Calculated properties

## CdO [Fm-3m]
PET-OMAD-S (machine-learned potential) results
longitudinal speed of sound in a polycrystal: 4.975 km/s
transverse speed of sound in a polycrystal: 2.439 km/s
elastic Debye temperature: 347.3 K
measured: Debye temperature 255 K (NaCl structure, diffraction, divalent-ion scattering factors, X-ray Debye-Waller factors)

## B2 MgAu
PET-OMAD-S (machine-learned potential) results
longitudinal speed of sound in a polycrystal: 3.464 km/s
transverse speed of sound in a polycrystal: 1.726 km/s
elastic Debye temperature: 223.2 K